compound	symmetry	case	functional	remark	result
WMoSe4	C2/m	sheet, 2 layers	PBE+D3(BJ)	-	ionization potential (IP) 5.0 eV
HfZrN2	I4_1/amd	-	DFT-PBE	-	cell parameter a 4.567 angstrom; c lattice constant 9.129 angstrom
Rb2SbCl6	Fm-3m	S_Cl, site fraction 1/24	DFT-PBEsol	-	average DOS within approximately ±0.4 eV of the Fermi level 0.198 states/eV per atom
MoSeTe	R3m	atomically thin sheet, 3-layer stack	DFT (LDA)	doubtful	ionization potential (IP) 5.7 eV
Zn4S3Se (11-20) surface	P3m1	7.7 Å thick film	DFT-PBEsol	-	E_surf 0.4 J m⁻²
Sc3In2N5	I4/mmm	-	DFT-PBE	-	cell parameter a 3.244 angstrom; c lattice constant 23.15 angstrom; theoretical density 5.924 g cm⁻³; average nearest-neighbor distance 2.260 angstrom; smallest interatomic separation 2.209 angstrom
MoPt2	-	(001)-cut slab, ≈12-Å-thick layer	SCAN	-	WF 5.6 eV
Hf2SSe3	Pm	atomically thin sheet, 2-layer stack	r2SCAN+rVV10	-	harmonic average of the effective mass of holes over crystal directions 0.208 m_0
ZrTiO4 (110) surface	Pmc2_1	3.6 Å thick film	DFT-PBE	-	EA 3.7 eV
HfZrGe2O8	I-4	Ga substituting for Ge (site 2 of 2), 12.5% Ga	DFT-PBEsol	-	net μ_spin per cell 0.998 μB; largest local magnetic moment (spin contribution) 0.085 μB
SnSi4C5	Cm	v_C^{0} (site 1 of 5), supercell of 30 atoms	DFT (LDA)	doubtful: the moment doesn't fit the electron count, so bands are partly filled on this k-mesh	net μ_spin per cell 1.304 μB; largest local magnetic moment (spin contribution) 0.378 μB
YTaO4 (010) surface	P2/c	10.7 Å thick film	DFT-PBEsol	-	EA 3.2 eV